According to r2SCAN on HSE06 geometries, O at a substitutional site adjacent to Sn at a substitutional site in diamond (carbon) (charge +1, spin 1/2, about Cs symmetry, nucleus: C with 4 C at 1.49 to 1.55 Å, 1.49 Å from the atom with the most spin, mean of 2 alike) (remark: in a test radical the isotropic part was over 25% off the all-electron value) has an isotropic ¹³C hyperfine coupling a of -23.8 MHz and an axial ¹³C hyperfine coupling b (A∥ = a + 2b) of 2.02 MHz.
At the hybrid DFT (HSE06) level, vanadium substituting for Si adjacent to a C vacancy in 4H-silicon carbide (4H polytype, charge -2, spin 1/2, on the hexagonal site of C and the quasi-cubic site of Si, about Cs symmetry, nucleus: C with 4 Si at 1.88 to 1.91 Å, 2.85 Å from the atom with the most spin) shows an isotropic ¹³C hyperfine coupling a of -13.0 MHz, an axial ¹³C hyperfine coupling b (A∥ = a + 2b) of -0.80 MHz, a net spin on the atom (in its Voronoi cell) of -0.013 electrons, a net s spin on the atom (in its PAW sphere) of -0.002 electrons and a net p spin on the atom (in its PAW sphere) of -0.006 electrons.